Computed values

We ran r²SCAN on Ca4Al6O12Te (I-43m) and found that its energy above the convex hull is 0.0 meV/atom, its energy of cohesion is 6.09 eV atom⁻¹, its crystal density is 2.77 g/cc and its formation energy E_f calculated with spin–orbit coupling (SOC) is -3.209 eV atom⁻¹. We ran r²SCAN on Au10Al2Bi (Fmmm) and found that its ⟨q_Bader⟩(Au) is -0.50 e, its ⟨q_Bader⟩(Al) is 2.10 e and its ⟨q_Bader⟩(Bi) is 0.83 e. When PuThO4 (#166) is calculated with r2SCAN shifted to the HSE06 gap, the refractive index extrapolated to infinite wavelength is 2.16, the high-frequency relative permittivity is 4.65, the refractive index at a wavelength of 589 nm is 2.22, the birefringence in the long-wavelength limit is 0.091, the birefringence (λ = 589 nm) is 0.120 and the Abbe number Vd is 22. We ran r²SCAN on InIrGd4 (#216) and found that its ⟨q_Bader⟩(Gd) is 0.98 e, its ⟨q_Bader⟩(Ir) is -2.52 e and its ⟨q_Bader⟩(In) is -1.40 e.